First-principles data

| Compound | Theory | E − E$_{initial}$ [eV] |
|---|---|---|
| Si: silicon with 3 O and 1 H added, in charge state +1, structure 23d2fc | PBEsol | -0.87 |